First-principles data

Task: estimate the rev-vdW-DF2 result for Rh(111) with subsurface interstitial O (most favorable subsurface site in the 2.15–4.3 Å depth range for the most weakly adsorbed atom at a coverage of 5.3 O atoms per nm² (3 per supercell), the rest left on the surface) (remark: this method missed its lab check on pure metals).
Answer: energy with respect to surface-adsorbed O 3.04 eV

Q: What does r2SCAN-D4/SMD//B3LYP-D4 with 12 explicit outer waters give for the conversion of [SiO2(OH)2]²⁻ and HF to [SiO2F(OH)]²⁻ and H2O in the aqueous phase (remark: not checked against measurements, and ωB97M-V/SMD's mean absolute error on binding constants is 1.8 log units)?
A: The log K at 25 °C is 3.6.